Pb4SSe2Te (11-20) surface (space group R3m, rhombohedral), slab thickness = 10.8 Å by r2SCAN -> surface energy 0.39 J/m²
YSc2Zn (space group P4mm, tetragonal), neutral H_i defect, supercell size: 32 atoms, reference: pure elements by HSE06 (remark: doubtful: it includes the strain energy of another functional's geometry) -> formation energy -1.23 eV
V8Ru (space group I4/mmm), (101) surface, 11.2 Å film by r2SCAN -> mean distance to the nearest neighbour 2.476 Å, distance between the film's outermost nuclei 9.959 Å, shortest distance between two atoms 2.384 Å
Ir3Rh3Ti2 (space group Pmmm, orthorhombic) by PET-OMAD-S (machine-learned potential) -> volume 13.9 Å³ per atom
RhNiCu2 (space group R-3m, rhombohedral) by PET-OMat-S (machine-learned potential) -> lowest optical phonon at the zone centre (negative if imaginary) 78.34 cm⁻¹
YTa2N4 (space group Cmcm, orthorhombic), neutral V_Y defect, supercell size: 42 atoms by BLYP -> density of states within about 0.4 eV of the Fermi level 0.087 states/eV per atom
Fe3C (space group P6322), neutral Fe vacancy, 24-atom cell, C-rich by MACE-MPA-0 (machine-learned potential) -> formation energy 2.02 eV
Au5BiS4 (space group P-1), (100) surface, 8.1 Å film by PBEsol -> ionization energy 5.29 eV